Simulation summary

The reaction [C5H15N2Si]* + Ru(tmm)(CO)3 → [C5H15N2Si]Ru(tmm)(CO)2* + CO (Ru(tmm)(CO)3 = tricarbonyl(trimethylenemethane)ruthenium) at a full inhibitor layer of tris(dimethylamino)(methyl)silane (bound by SiMe(NMe2)3 + H* → SiC5H15N2* + C2H7N; 1.4 per nm²) on a-SiO2 (4.1 OH/nm²) (1.45 nm² surface unit cell, gas-phase pressure of 10 Pa) was studied in transition-state theory on r2SCAN+rVV10 (remark: not checked against measurements; an unconfirmed saddle; one patch of a glass that a learned potential made; the slab has a lower form; with estimated vibrations), where its log10 of the prefactor of the reaction from the adsorbed state in s⁻¹ at 250 °C equals 11.9 and its decadic logarithm of the rate coefficient in s⁻¹ for reaction out of the adsorbed state at 250 °C equals -6.9. The reaction NiCp2 → Ni(C5H5)* + C5H5* (NiCp2 = bis(cyclopentadienyl)nickel) on bare Ru(0001) (1.01 nm² cell, gas at 10 Pa) was studied in transition-state theory on r2SCAN+rVV10 (remark: this method missed its lab check on sticking probabilities; a higher saddle may lie on the way; crowded by its periodic images; the adsorbed molecule has a nearly broken bond; with estimated vibrations), where its log10 of the prefactor of the reaction from the adsorbed state in s⁻¹ at 250 °C equals 12.8 and its decadic logarithm of the rate coefficient in s⁻¹ for reaction out of the adsorbed state at 250 °C equals 8.5.